DFT results

[DFT-PBEsol] Cd2TeSe in P-4m2: excess enthalpy over a mechanical mixture of F4̄3m CdTe and F4̄3m CdSe = 13.55 meV atom⁻¹